First-principles data

When H_i-V_O in monoclinic HfO2 (P21/c, No. 14) (at the O site with 3 Hf neighbors (average distance 2.08 Å), spin moment 1 μB in the 0 charge state and 0 μB in the -1 charge state, with the -1 charge state in a metastable structure) is calculated with HISS (remark: one charge is never the lowest (negative U); such values missed their lab check), the Franck–Condon shift dFC in charge state 0, from the geometry of charge state -1 is 1.77 eV and the Franck–Condon shift dFC in charge state -1, from the geometry of charge state 0 is 1.12 eV.
We ran HISS on Hg on Al's site in alpha-Al2O3 (R-3c) (net spin 1 μB at charge 0 and 0 μB at charge -1) (remark: such values missed their lab check) and found that its Franck–Condon shift dFC in charge state 0, from the geometry of charge state -1 is 1.26 eV, its Huang–Rhys factor in charge state 0, starting from the geometry of charge state -1 is 43, its accepting-mode phonon energy ħΩ for charge state 0, along the 0/-1 configuration coordinate is 22 meV, its Franck–Condon shift dFC in charge state -1, from the geometry of charge state 0 is 1.43 eV, its Huang–Rhys factor in charge state -1, starting from the geometry of charge state 0 is 53 and its accepting-mode phonon energy ħΩ for charge state -1, along the 0/-1 configuration coordinate is 21 meV.